HSE predicts that orthorhombic V6Cr4MoIn (Immm) has a calculated band gap of 0.00 eV.